DFT results

| formula | space group | theory | density of states within about 0.2 eV of the Fermi level [states/eV per atom] | shear modulus (Hill average) [GPa] | Young's modulus (Hill average) [GPa] |
|---|---|---|---|---|---|
| ReMoS4 | Pm, monoclinic | PBE+D3(BJ) | 0.463 | 38.93 | 94.91 |